Mg2GaAl (P21/m) / r²SCAN / orbital-resolved DOS at EF for Ga 4s (eV⁻¹ per Ga atom): 0.032 / orbital-resolved DOS at EF for Ga 4p (eV⁻¹ per Ga atom): 0.43 / orbital-resolved DOS at EF for Al 3p (eV⁻¹ per Al atom): 0.45